First-principles data

At the SCAN+rVV10 level, an Au(V) center in scheelite-type yttrium orthovanadate (I41/a, #88) (on 1 of 4 sublattice sites) shows a calculated largest Eg near the Fermi energy of 0.959 eV and a calculated electronic gap between occupied and empty levels of 0.370 eV. Measurements on undoped YVO4 (I41/amd) find a band gap of 3.8 eV.
At the HSE06 hybrid DFT level, a neutral Zr vacancy (8-fold site) in Zr3TiO8 (I-42m) (24-atom cell) shows a calculated largest Eg near the Fermi energy of 2.260 eV, a calculated electronic gap between occupied and empty levels of 0.681 eV, a cell spin magnetic moment of 4 Bohr magnetons and a largest atomic spin magnetic moment of 0.686 Bohr magnetons.
According to DD-RSH-CAM, a V(O)^0 center (site 1 of 4) in Gd3BiO7 (Cmcm, #63) (44-atom supercell) has a calculated largest Eg near the Fermi energy of 2.303 eV, a calculated electronic gap between occupied and empty levels of 2.303 eV, a cell spin magnetic moment of 84 Bohr magnetons and a largest atomic spin magnetic moment of 6.988 Bohr magnetons.
According to HSE06 hybrid DFT, Zn substituting for Ga in LiAgGa2S4 (I-42m) (1 in 8) has a calculated largest Eg near the Fermi energy of 2.287 eV, a calculated electronic gap between occupied and empty levels of 0.000 eV and a largest atomic spin magnetic moment of 0.084 Bohr magnetons.
At the HSE06 hybrid DFT level, RuTlF6 (R-3, #148) shows a calculated largest Eg near the Fermi energy of 2.687 eV, a calculated electronic gap between occupied and empty levels of 2.687 eV and a largest atomic spin magnetic moment of 1.903 Bohr magnetons.
According to r2SCAN meta-GGA, a V(Ca)^0 center in CaGa2O4 (calcium gallate) (Fd-3m, #227) (28-atom supercell) has a calculated largest Eg near the Fermi energy of 2.252 eV and a calculated electronic gap between occupied and empty levels of 0.460 eV.
At the r2SCAN+D3(BJ) level, a Ba(Sr)^0 center in BaSrBiAt (R3m, #160) (28-atom supercell) shows a calculated largest Eg near the Fermi energy of 1.271 eV and a calculated electronic gap between occupied and empty levels of 1.271 eV.
According to r2SCAN+D3(BJ), a Rh(Ta) center in Ta2O5 (tantalum pentoxide) (Cmmm, #65) (on 1 of 12 sublattice sites) has a calculated largest Eg near the Fermi energy of 0.939 eV and a calculated electronic gap between occupied and empty levels of 0.939 eV. As measured, undoped Ta2O5 (phase not stated) has a band gap of 4.2 eV (300 K).